Calculated properties

AlB₃As₄ in #160, under 10 GPa; r²SCAN+rVV10; calculated band gap 0.00 eV
B20 RuGe in P213, -1% uniaxial strain along [001]; SOGGA; energy relative to the unstrained cell 0.844 meV/atom; uniaxial stress, positive in tension -1.852 GPa